DFT results

Task: estimate the HSE06 hybrid DFT result for a La_Al center in α-alumina (charge +2, spin 1, about C1 symmetry, nucleus: Al with 6 O at 1.78 to 2.07 Å, 2.0 Å from the atom with the most spin, mean of 2 alike) (remark: the isotropic part lacks core polarization).
Answer: principal ²⁷Al hyperfine value (smallest in size) -5.98 MHz, principal ²⁷Al hyperfine value (middle in size) -6.46 MHz and principal ²⁷Al hyperfine value (largest in size) -7.11 MHz